compound  space group  case  theory  remark  result  experimental value
As₂Ge₂Te₅  P-3m1, No. 164  P-3m1 order with 0% unlike pairs  rev-vdW-DF2  -  crystallographic density D_x 6.344 g/cc; average nearest-neighbour interatomic distance 2.909 angstrom; a 4.185 angstrom; lattice constant c 32.21 angstrom  As2Ge2Te5 (trigonal, P-3m1): density = 6.3 g/cm³ (X-ray density)
Ge₂TaTi  Cmmm, No. 65  at 5 GPa  PBE  -  mean atomic volume 16.0 Å³/atom  -
C₂Co₆GeZn  P4/mmm, No. 123  -  PBE  -  D(E) averaged from about 0.2 eV below to about 0.2 eV above E_F 0.566 states/eV per atom  -
Hf₂KLaO₆  Pmm2, No. 25  -  PBEsol  -  a 4.064 angstrom; lattice parameter b 8.219 angstrom; lattice constant c 4.083 angstrom; crystallographic density D_x 7.682 g/cc; average nearest-neighbour interatomic distance 2.173 angstrom  -
N₂WZr  P-6m2, No. 187  at 7.5 GPa  LAK  -  mean atomic volume 11.1 Å³/atom  -
HfSe₁₀Ti₄  P-3m1, No. 164  +0.8% biaxial strain in the (0001) plane  PBE  doubtful: the average over energy may be far from the value at the Fermi level itself, and can even change the other way  D(E) averaged from about 0.4 eV below to about 0.4 eV above E_F 0.287 states/eV per atom  -
Ga₂In₃N₆Y  P3m1, No. 156  -  r2SCAN0  -  theoretical E_g (direct) 3.004 eV  -
Ti3CN2  Immm  -0.8% biaxial strain in the (001) plane  PET-OMAD-S (machine-learned potential)  -  energy difference ΔE with respect to the unstrained lattice 2.185 meV/atom; average in-plane stress (tensile positive) -4.721 GPa  -